Compound & Space group & Theory & Remark & Heat of formation [eV/atom] \\
\hline
TaEu$_{7}$Si$_{4}$ & #31 & PBE+U & - & -0.3 \\
AlGaAsSb & #160 & revTPSS & doubtful: it includes the strain energy of another functional's geometry & -0.2 \\